Computed values

Compound & Symmetry & System & observed & Method & Result \\
\hline
NbCo4Au & F-43m & neutral Au-on-Nb antisite, 24-atom cell, from the pure elements & - & r2SCAN & defect formation enthalpy ΔH$_{f}$ 1.1 eV \\
SnO2 & Pnma & (001) surface, 11.3 Å film & SnO2 (P42/mnm): ionisation energy = 8.6 eV & vdW-DF2 & valence band maximum below the vacuum level 8.3 eV \\
KIrF$_{6}$(11$\bar{2}$0) surface & R$\bar{3}$m, no. 166 & 3.8 Å thin film & - & HSE06 & computed band gap 1.9 eV \\
L21 TaNi$_{2}$Al(110) surface & - & 12.6 Å thin film & - & PBEsol & surface formation energy 2.3 J/m² \\